Within transition-state theory on r²SCAN+rVV10, the reaction [CH3S]* + MoCl5 → Cl* + [CH3S]MoCl4 at a full inhibitor layer of methanethiol (bound by MeSH → CH3S* + ½ H2; 6.2 per nm²) on TiN(100) (clean surface) (at a gas pressure of 10 Pa, in a 1.78 nm² simulation cell) (remark: not checked against measurements; from a constrained structure, not a true saddle; its electronic state is in doubt; other bonds change too; the adsorbed precursor is ionized, so this holds only at about one per cell; with estimated vibrations) is found to have a log10(r_net / s⁻¹) per site at 550 °C, competing reactions neglected of 1.0.
The reaction Hf(NMe2)4 → Hf(NMe2)3* + NMe2* (Hf(NMe2)4 = tetrakis(dimethylamido)hafnium) at a full inhibitor layer of butanethiol (bound by BuSH → C4H9S* + H*; 0.8 per nm²) on bare amorphous HfO2 (1.19 nm² cell, gas at 10 Pa) was studied in transition-state theory on rev-vdW-DF2//r²SCAN+rVV10 (remark: not checked against measurements; an unconfirmed saddle; one patch of a glass that a learned potential made; the product can fall back, so it assumes a further step that takes 1 s; with estimated vibrations), where its log10(r_net / s⁻¹) per site at 150 °C, competing reactions neglected equals -9.3, its log10(r_net / s⁻¹) per site at 250 °C, competing reactions neglected equals -7.4 and its log10(r_net / s⁻¹) per site at 350 °C, competing reactions neglected equals -6.1.
Within transition-state theory on rev-vdW-DF2//r²SCAN+rVV10, bis(ethylcyclopentadienyl)ruthenium adsorbed on a full inhibitor layer of 1-hexene (bound by BuCHCH2 → C6H11* + ½ H2; 4.4 per nm²), less one molecule per cell, on clean Ru(0001) (cell footprint 1.57 nm²) (remark: not checked against measurements; with estimated vibrations) is found to have an Arrhenius Ea for molecular desorption at 250 °C of 0.77 eV, a log10 of the molecular desorption rate constant in s⁻¹ at 150 °C of 9.1, a log10 of the molecular desorption rate constant in s⁻¹ at 250 °C of 10.8 and a log10 of the molecular desorption rate constant in s⁻¹ at 350 °C of 12.0.
Within r²SCAN+rVV10, WF6 adsorbed on a full inhibitor layer of acetylacetone (enol) (bound by Hacac → C5H7O2* + ½ H2; 2.7 per nm²), less one molecule per cell, on clean W(110) (cell footprint 1.48 nm²) is found to have a closest approach of the molecule's F to any surface W atom of 2.05 Å, an interatomic distance of the closest molecule–surface tungsten–tungsten pair of 2.71 Å, a W height of the precursor above the pristine layer's top heavy atom of -0.8 Å and a Bader charge of the adsorbate of -1.82 e.
Within transition-state theory on optB88-vdW//r²SCAN+rVV10, the reaction Ru(PhEt)(Et-chd) → Ru(PhEt)* + Et-chd (Ru(PhEt)(Et-chd) = (1-ethyl-1,4-cyclohexadiene)(ethylbenzene)ruthenium) at a full inhibitor layer of trimethoxy(propyl)silane (bound by Si(nPr)(OMe)3 + H* → SiC5H13O2* + CH4O; 2.8 per nm²) on amorphous SiO2 with 4.1 OH per nm² (1.45 nm² cell, gas at 10 Pa) (remark: not checked against measurements; from a constrained structure, not a true saddle; one patch of a glass that a learned potential made; the slab has a lower form; with estimated vibrations) is found to have a log10(k/s⁻¹) from the adsorbed state at 250 °C of -44.2.
Within transition-state theory on optB88-vdW//r²SCAN+rVV10, H2 adsorbed on a full inhibitor layer of butyl(dimethylamino)dimethylsilane (bound by SiMe2(nBu)(NMe2) → SiC8H20N* + ½ H2; 1.3 per nm²) on clean Cu(111) (at a gas pressure of 10 Pa, in a 1.48 nm² simulation cell) (remark: r2SCAN+rVV10 missed its lab check on layers' densities and losses) is found to have a log10 θeq of the intact molecule at 250 °C, neglecting reactions of -7.2.